Computed values

monoclinic Ga2O3, nearest-neighbor Fe_Ga–Ca_Ga pair, charge +1, spin 3/2, on the Ga site with 6 O at a mean 2.00 Å and the Ga site with 6 O at a mean 2.00 Å, about C1 symmetry, nucleus: Ga with 6 O at 1.91 to 2.11 Å, 3.06 Å from the atom with the most spin | HSE06 (remark: the ground state is unsure) | ⁶⁹Ga quadrupolar coupling constant CQ 14.1 MHz | EFG asymmetry parameter η 0.63 | spin density integrated over the atom's Voronoi cell 0.002 electrons | spin-up minus spin-down s occupation in the atom's PAW sphere 0.001 electrons | p-orbital spin population in the atom's PAW sphere 0.001 electrons | integrated d spin density inside the atomic PAW sphere -0.001 electrons